Simulation summary

PaK3Si2O8 (P-3m1, no. 164) by r2SCAN meta-GGA -> volume 16.2 Å³/atom
Al4Pd4La3 (I-43m, no. 217) by r2SCAN meta-GGA -> field gradient Vzz (La) -12.8 ×10²¹ V/m², field gradient's asymmetry (La) 0.00, quadrupole coupling size (La) 63.9 MHz, highest NQR line (La) 13.7 MHz, field gradient Vzz (Pd) -6.74 ×10²¹ V/m², field gradient's asymmetry (Pd) 0.00
AlCo4Fe (C2/m, no. 12) by r2SCAN meta-GGA -> elastic constant (C46) 2.0 GPa
RuBrCl3 (C2/m, no. 12) by r2SCAN+rVV10 -> volume 24.1 Å³/atom
AgSc6Te2 (Pnma, no. 62) by r2SCAN meta-GGA -> energy of formation -0.68 eV/atom
Nb3Ti2Hf2 (R-3m, no. 166) by r2SCAN meta-GGA -> quadrupole coupling size (Ti) 0.482 MHz, highest NQR line (Ti) 0.103 MHz
Ni5GdSi3 (Pnma, no. 62) by r2SCAN meta-GGA -> field gradient Vzz (Gd) 4.80 ×10²¹ V/m², field gradient's asymmetry (Gd) 0.09, quadrupole coupling size (Gd) 147 MHz, highest NQR line (Gd) 73.8 MHz
NbFeCa2O6 (P2_1/c, no. 14) by r2SCAN+U -> log moment slope with log volume 0.05, hydrostatic bulk modulus 175 GPa